First-principles data

With r²SCAN, we obtain for a Mg interstitial in cubic boron arsenide (defect charge of +2) an interatomic separation r(Mg-B) for the 4 B atoms closest to Mg of 2.18 Å, a stretching force constant between magnesium and each of its 4 nearest boron atoms of 6.5 eV/Å², an interatomic separation r(Mg-As) for the 6 As atoms closest to Mg of 2.52 Å and a stretching force constant between magnesium and each of its 6 nearest arsenic atoms of 5.5 eV/Å².
With PBEsol + Boltzmann transport with a constant mean free path, we obtain for Al2Y (space group Fd-3m) (r2SCAN structure) (remark: the same calculation in r2SCAN missed its lab check) an ordinary Hall coefficient R_0 in the weak-field limit at 295 K (negative for electron-like carriers) of 2.16 ×10⁻¹⁰ m³/C.
Calculations on the reaction CHCHCHCH* → CHCHCHC* + H* on Si-terminated C54-TiSi2(111) with harmonic transition-state theory on RPBE//rev-vdW-DF2 (remark: the surface itself rearranges) yield a log10 of the backward rate constant in site⁻¹ s⁻¹ at 300 °C and unit coverages of 5.2.
Calculations on a polar tetragonal (P4mm) BaTiO3(001) slab between the (001) faces of two short-circuited platinum electrodes (ferroelectric thickness 17 cation layers, TiO2 terminal planes, -3% strain along both in-plane axes, fcc platinum contacts strained to match the film, ideally abrupt interfaces, one domain) with RPBE on r²SCAN+rVV10 geometries (remark: the same calculation in r2SCAN+rVV10 missed its lab check; a band edge is near the Fermi level in r2SCAN+rVV10, so carriers may spill into the film; includes any change in the interface's bonding) yield a ΔΦ_B for electrons (P away from electrode − P toward electrode) of 0.61 eV.
With HSE, we obtain for H interstitial in 3:1:2 (In:Ga:Zn) amorphous In-Ga-Zn oxide (simulation cell of 168 atoms, sample ID 2) (remark: a learned potential made the glass; not checked against measurements; the RPA puts such levels lower in energy) an energy below the CB edge at which the formation energies of the most stable +1 site and the most stable -1 site cross (hydride only for charge -1) of -1.04 eV and a (+1/-1) charge transition level below the conduction band minimum, between the most stable site of each charge state of -0.85 eV.
Calculations on an extra W atom in amorphous Ru80P20 (relaxed from the largest voids, mean over sites) with PBEsol on r²SCAN geometries (remark: not checked against measurements; a learned potential made the glass; some hops don't start from their lowest state) yield a transition-state solution energy for the easiest hop, relative to bulk tungsten of 2.02 eV.
Calculations on the breaking of the Si-N bond in a cluster model of SiCN, Si(OH)3-NHSi(CH3)3, on reaction with OH⁻ in the aqueous phase (3 added explicit waters, c(etchant) = 1 mol/L, along the associative path) with ωB97M-V/SMD//B3LYP-D4 (remark: this method missed its lab check; ωB97M-V's Si-N barriers are far below those from measured etch rates) yield a ΔG‡ at 25 °C (maximum rise in G from the reactants or any prior minimum) of 56.3 kJ/mol, a log10(k_Eyring/s⁻¹) per bond at 25 °C with 1 mol/L etchant of 2.9 and a decimal logarithm of the second-order Eyring rate coefficient per bond in dm³ mol⁻¹ s⁻¹ at 25 °C and infinite dilution of 3.7.
Calculations on the gas-phase reaction InCl2(NEt2) → InHCl2 + EtN=CHMe with CCSD(T)//PBE0-D3(BJ) (remark: not checked against measurements) yield a heat of reaction at 298 K (ΔH, negative if exothermic) of 80.4 kJ/mol.
Calculations on an α-In2Se3/α-In2Se3 bilayer (top layer fourfold side down, bottom layer fourfold side up, stacking AcBbA BcCaB) (anion sites in capitals, lowest plane first, at a biaxial strain of -4%) with optB86b-vdW (remark: not checked against measurements; a layer's own planes slip at some shifts, so it may keep its form only by symmetry) yield a valence-band maximum (VBM) vs. vacuum above the slab of -6.132 eV and a conduction band minimum relative to the top vacuum level of -5.689 eV.
Calculations on a free-standing (001) film of 6 cation layers cut from non-polar orthorhombic (Pbcn) Hf0.5Zr0.5O2 (indexed on a 5.0 × 5.7 × 5.2 Å cell, Hf and Zr in alternate planes, with 2 H2O taken up on each face per 28 Å² cell) with PBEsol on r²SCAN+rVV10 geometries (remark: not checked against measurements) yield an energy with respect to the bulk monoclinic (P21/c) phase and isolated H2O at 0 K of 56.4 meV per cation and a relative energy of the parent bulk polymorph, referenced to bulk monoclinic P21/c of 146.6 meV per cation.
With RPBE//rev-vdW-DF2, we obtain for the decomposition of surface-bound C2H5 to surface-bound C2H4 and hydrogen adatom on Pt(111) (remark: not checked against measurements) a ΔE of reaction with adsorbates at infinite separation of -0.06 eV.
Calculations on the decomposition of the BN adsorbate to B and N adatoms on silicon-terminated NiSi2(111) with r²SCAN+rVV10//rev-vdW-DF2 (remark: the same calculation in rev-vdW-DF2 missed its lab check; the surface itself rearranges) yield an activation energy (E_a) relative to the adsorbed reactant state of 2.49 eV.
With LAK on r²SCAN geometries, we obtain for an O atom (bonded to 1 In, 1 Ga and 2 Zn at 1.86 to 2.23 Å) in amorphous-phase InGaZnO4 (defect-free, melt-quenched sample 5) (remark: such values missed their lab check; a learned potential made the glass) a nuclear quadrupole coupling constant C_Q of ¹⁷O of -1.86 MHz.
Calculations on an In atom (bonded to 5 O; 2.23 Å from the defect) at an O vacancy (charge 0; the missing O was bonded to 2 In and 1 Ga; nearest metals Ga at 1.6 Å, In at 1.7 Å, In at 2.2 Å, Zn at 2.7 Å and Ga at 2.7 Å) in amorphous In-Ga-Zn-O (In:Ga:Zn = 1:3:2) with r²SCAN (remark: not checked against measurements; a learned potential made the glass; with the core hole its sign may differ) yield an initial-state In 1s core-level binding energy shift relative to the In average in the defect-free film of 0.47 eV and an initial-state indium 1s core-electron binding energy minus that of the same atom without the defect of 0.37 eV.
Calculations on the gas-phase dissociative electron attachment e⁻ + AlMe2(CH2tBu) → AlMe(CH2tBu) + CH3⁻ with r²SCAN-D4//ωB97X-D3(BJ) (remark: not checked against measurements) yield a 0 K thermochemical threshold energy of 3.36 eV.
With PBEsol on rescaled r²SCAN geometries, we obtain for the Ti_Mo-O_i pair in molybdenum (space group Im-3m, #229) (separated by 1.94 Å, 2 host atoms adjacent to both, 3 Mo around O, 108-site supercell) (remark: not checked against measurements) a pair binding energy (positive when binding is favorable) of 0.620 eV.
With optB88-vdW//rev-vdW-DF2, we obtain for *MoF5 + *SiH3 → *MoF4 + *SiH3F on Si-terminated Mo3Si(110) (remark: this method puts whole depositions too far uphill; a bond is so stretched that an adsorbate may be little more than its pieces) a ΔE of reaction with adsorbates at infinite separation of -1.05 eV.
Calculations on C2H4* on Ir(111) (A = 1.03 nm²) with r²SCAN+rVV10//rev-vdW-DF2 (remark: a forced packing, past saturation) yield a mean energy of adsorption per adsorbed species at 7.8 nm⁻² (more negative = stronger binding, zero = unbound) of -0.88 eV.
Calculations on P at the Σ5 (001) twist grain boundary in fcc Cu (1.56 solute atoms per nm²) with GGA-PBEsol (remark: the same calculation in r2SCAN missed its lab check) yield a segregation energy at the most favorable segregation site, referenced to the lowest-energy bulk Cu site (negative means segregation is favorable) of -0.47 eV.
With scalar-relativistic MP2, we obtain for a free pair of neutral lithium and sulfur atoms (energy: CM frame, scattering: classical, potential: repulsive part, state: lowest found) (remark: not checked against measurements; less sure, as one determinant describes the pair poorly) a diffusion cross section at 1000 eV of 0.248 Å² and a diffusion cross section at 3000 eV of 0.0761 Å².
With r²SCAN, we obtain for polar orthorhombic (Pca21) HfO2 with La on 6.25% of the cation sites and Nb on 6.25% of the cation sites (fully relaxed at zero stress, one Hf28La2Nb2O64 special quasirandom structure, uniform switching path that exchanges the polar and spacer layers) (remark: not checked against measurements) an energy difference between the reversed and initial states at fixed dopant positions of -2.7 meV per formula unit and a spontaneous polarization P_s (half the switched charge along c) of 50.1 μC/cm2.
Calculations on the gas-phase dissociation Mo(C4H6)(CO)2⁺ → Mo(CO)2 + 1,3-C4H6⁺ (ligand: butadiene) with ωB97M-V//ωB97X-D3(BJ) (remark: not checked against measurements; a ground state's spin is unsure) yield a D(0 K) of 4.80 eV.
With GGA-PBEsol, we obtain for Co on C's site in 4H-SiC (space group P63mc) (4H polytype, quasi-cubic (k) C site, charge +1, Co relaxed off the site, like an interstitial beside a vacancy) (remark: from a small supercell, whose images affect the defect strongly) a cobalt–silicon separation (2 closest Si atoms neighbouring Co or its initial position) of 2.09 Å, a distance r(Co–Si) to the 3rd nearest of the Si atoms adjacent to Co or to its site before relaxation of 2.09 Å, a minimum cobalt–carbon separation within the combined coordination environment of Co and its starting site of 2.15 Å, a Co–C distance for the 2nd to 3rd nearest C atoms among the neighbors of Co and of its initial site of 2.18 Å and an interatomic distance between Co and the 4th nearest of the silicon atoms neighboring it or its starting position of 3.13 Å.
Calculations on a single interstitial Cu atom in a-Na2Si2O5 (charge state 0, averaged over the lowest-energy site in each cell) with DD-PBE0 on r²SCAN geometries (remark: not checked against measurements; a learned potential made the glass; charge or spin leaves the guest in some cells; an electronic state is unsure; this method may prefer other sites) yield a formation energy with μ_Cu set to the energy of an isolated Cu atom of -0.31 eV.